Simulation summary

InSbS (Pnma) was studied in rev-vdW-DF2, where its cell volume per atom equals 28 Å³ per atom.
The (21-31) surface of Sm6SbO12 (R-3) was studied in r²SCAN (remark: 4f levels left out), where its VBM depth below vacuum equals 5.7 eV.